Calculated properties

Within HSE06 on r2SCAN+rVV10 geometries, an isolated slab with 5 metal-atom layers built from bulk antipolar Pbca Hf0.5Zr0.5O2 in the (100) orientation (10.0 x 5.2 x 5.1 Å reference cell for hkl, interleaved Hf and Zr planes, uncovered surfaces) (remark: not checked against measurements) is found to have a specific surface energy (mean of both faces) of 1.92 J/m2, an energy above the bulk monoclinic (P21/c) polymorph of 691.1 meV per cation, a relative energy of the parent bulk polymorph, referenced to bulk monoclinic P21/c of 55.4 meV per cation and a vacuum-level difference ΔE_vac between the two sides (absolute value) of 0.29 eV. Within PBEsol on r2SCAN+rVV10 geometries, a freestanding (001)-oriented rutile TiO2 (P42/mnm) film 3 cation layers thick (bare slab, symmetry preserved) (remark: not checked against measurements; keeps its phase only while its symmetry is held) is found to have a specific surface energy (mean of both faces) of 2.08 J/m2 and a vacuum-level difference ΔE_vac between the two sides (absolute value) of 0.00 eV. Within HSE06 on r2SCAN+rVV10 geometries, a free-standing (001) slab of polar orthorhombic (Pca21) HfO2 with 6 cation layers (polarization along c, per 26 Å² cell: 4 H2O on each side, 1 H⁺ removed from the positive side and added to the negative side) (remark: not checked against measurements) is found to have a specific surface energy (mean of both faces, relative to the crystal and free H2O at 0 K) of -0.73 J/m2, an energy above the monoclinic bulk (space group P21/c), with H2O referenced to the free molecule at 0 K of -127.6 meV per cation and a relative energy of the parent bulk polymorph, referenced to bulk monoclinic P21/c of 72.4 meV per cation. Within PBEsol on r2SCAN+rVV10 geometries, a free-standing (101) slab of tetragonal (P42/nmc) ZrO2 with 8 cation layers (bare slab, lateral cell dimensions optimized, areas based on the original cut, indices in the 3.6 × 3.6 × 5.2 Å basis) (remark: not checked against measurements) is found to have a specific surface energy (mean of both faces) of 1.07 J/m2, an energy above the bulk monoclinic (P21/c) polymorph of 268.8 meV per cation, a relative energy of the parent bulk polymorph, referenced to bulk monoclinic P21/c of 78.7 meV per cation and a vacuum-level difference ΔE_vac between the two sides (absolute value) of 0.01 eV. Within r2SCAN+rVV10 on rescaled PBEsol geometries, intermetallic NiAl(210) surface (Pm-3m, No. 221) (unreconstructed stepped surface with (110) terraces, edge termination ranked second in stability by PBEsol at midpoint chemical potentials, minimum coordination number 8 (on Ni), Al-deficient by 0.5 atoms per period vs. bulk and terraces) (remark: not checked against measurements) is found to have a specific surface energy (chemical potentials midway between the pure elements' limits) of 2.77 J/m2. Within r2SCAN+rVV10//rev-vdW-DF2, the (311) surface of PtAl2 (Fm-3m) (outer planes as cut: Al/Pt/Al/Al at depths of 0.0/0.4/0.9/1.8 Å) (remark: not checked against measurements; the surface reconstructs far from this termination) is found to have a specific surface energy of 1.71 J/m2. Within DFT-PBEsol, the (320) surface of RuAl (Pm-3m) (unreconstructed, vicinal to (110), lowest-energy edge termination in PBEsol at midway chemical potentials, whose least coordinated atom is Al with 8 neighbours, with 0.5 more Al atoms per period than the crystal and its terraces would have) (remark: not checked against measurements) is found to have a specific surface energy (chemical potentials midway between the pure elements' limits) of 2.32 J/m2. Within DFT-PBEsol, the (201) surface plane of TiN (titanium nitride) (Fm-3m, No. 225) (stepped surface with (100) terraces, unreconstructed) (remark: not checked against measurements) is found to have a specific surface energy of 2.31 J/m2. Within RPBE on rescaled PBEsol geometries, Rh(132) surface (Fm-3m, No. 225) (stepped surface with (111) terraces, unreconstructed) (remark: not checked against measurements) is found to have a specific surface energy of 2.19 J/m2. the 6-cation-layer α-Al2O3(11-20) slab (corundum, R-3c) in vacuum (planes indexed using lattice constants 4.8, 4.8, 13.0 Å, after adsorption of 1 NH3 on each face of the 36 Å² cell) was studied in r2SCAN+rVV10 (remark: not checked against measurements), where its specific surface energy (mean of both faces, relative to the crystal and free NH3 at 0 K) equals 1.58 J/m2, its relative energy (bulk R-3c corundum plus free NH3 at 0 K taken as zero) equals 291.8 meV per cation and its total-energy change on adsorption per NH3 added to the pristine slab (negative if stabilizing) equals -2.119 eV. the 3-cation-layer α-Ga2O3(01-12) slab (corundum, R-3c) in vacuum (pristine surface, indexed using lattice parameters 5.0, 5.0 and 13.4 Å) was studied in HSE06 on r2SCAN+rVV10 geometries (remark: not checked against measurements), where its specific surface energy (mean of both faces) equals 1.48 J/m2, its energy relative to the bulk β (C2/m) phase equals 889.3 meV per cation, its energy of the crystal that it was cut from relative to the bulk β (C2/m) phase equals 73.3 meV per cation and its vacuum-level difference ΔE_vac between the two sides (absolute value) equals 1.50 eV.